First-principles data

1. IrY6Se5 [No. 12]: r2SCAN real part ε1 of the complex permittivity for 633 nm light 2.4, imaginary part of the dielectric function at 633 nm 7.2
2. Ni2Sc3 [No. 148]: r2SCAN real part ε1 of the complex permittivity for 633 nm light -2.6, imaginary part of the dielectric function at 633 nm 20
3. Mo3V5 [No. 65]: r2SCAN real part ε1 of the complex permittivity for 633 nm light -2.3, imaginary part of the dielectric function at 633 nm 28
4. ZnAu4Sc3 [No. 123]: r2SCAN real part ε1 of the complex permittivity for 633 nm light -2.4, imaginary part of the dielectric function at 633 nm 14
5. LuNi4As2 [P42/mnm]: r2SCAN real part ε1 of the complex permittivity for 633 nm light -2.0, imaginary part of the dielectric function at 633 nm 15
6. Zn8PdY3 [No. 160]: r2SCAN real part ε1 of the complex permittivity for 633 nm light -6.2, imaginary part of the dielectric function at 633 nm 19
7. Ba2ZrVS6 [Fm-3m]: r2SCAN real part ε1 of the complex permittivity for 633 nm light 7.9, imaginary part of the dielectric function at 633 nm 6.0
8. Zn3CoLa4 [No. 123]: r2SCAN real part ε1 of the complex permittivity for 633 nm light -1.5, imaginary part of the dielectric function at 633 nm 20
9. PtHf2As [No. 11]: r2SCAN real part ε1 of the complex permittivity for 633 nm light 6.4, imaginary part of the dielectric function at 633 nm 13
10. GaCuCa4 [No. 97]: r2SCAN real part ε1 of the complex permittivity for 633 nm light -11, imaginary part of the dielectric function at 633 nm 7.9
11. Cu4Sr2Ge3Sb [No. 115]: r2SCAN real part ε1 of the complex permittivity for 633 nm light -5.9, imaginary part of the dielectric function at 633 nm 8.7
12. SnIn2Sr2 [No. 12]: r2SCAN real part ε1 of the complex permittivity for 633 nm light 3.0, imaginary part of the dielectric function at 633 nm 20
13. CrPdAl2 [P4/mmm]: r2SCAN real part ε1 of the complex permittivity for 633 nm light 7.3, imaginary part of the dielectric function at 633 nm 16
14. VW2 [I4/mmm]: r2SCAN real part ε1 of the complex permittivity for 633 nm light -1.1, imaginary part of the dielectric function at 633 nm 25
15. KTh2Se6 [Immm]: r2SCAN+rVV10 real part ε1 of the complex permittivity for 633 nm light 3.5, imaginary part of the dielectric function at 633 nm 1.8
16. SnZrK2Te4 [No. 10]: r2SCAN+rVV10 real part ε1 of the complex permittivity for 633 nm light 6.7, imaginary part of the dielectric function at 633 nm 3.8
17. IrScSrO6 [No. 149]: r2SCAN real part ε1 of the complex permittivity for 633 nm light 6.5, imaginary part of the dielectric function at 633 nm 6.4
18. PdAgZn2 [P4/mmm]: r2SCAN real part ε1 of the complex permittivity for 633 nm light -14, imaginary part of the dielectric function at 633 nm 2.7
19. Hf2RhIr [Cmcm]: r2SCAN real part ε1 of the complex permittivity for 633 nm light 2.2, imaginary part of the dielectric function at 633 nm 21
20. Co4Ba3Ge4 [No. 217]: r2SCAN real part ε1 of the complex permittivity for 633 nm light -0.08, imaginary part of the dielectric function at 633 nm 17
21. AgAuCd2 [Fm-3m]: r2SCAN real part ε1 of the complex permittivity for 633 nm light -7.5, imaginary part of the dielectric function at 633 nm 12
22. Hg4Na4K3 [No. 71]: r2SCAN real part ε1 of the complex permittivity for 633 nm light -9.6, imaginary part of the dielectric function at 633 nm 6.0
23. GaZn6Ag5 [No. 71]: r2SCAN real part ε1 of the complex permittivity for 633 nm light -20, imaginary part of the dielectric function at 633 nm 20
24. Ir4WV3 [No. 65]: r2SCAN real part ε1 of the complex permittivity for 633 nm light 13, imaginary part of the dielectric function at 633 nm 35